{"formula": "SrIn", "sg": "P63/mmc", "xc": "HSE06", "ΔEf [eV atom⁻¹]": -0.33}
{"formula": "trigonal SrCaO2", "sg": "P-3m1, trigonal", "xc": "HSE06", "ΔEf [eV atom⁻¹]": -2.74}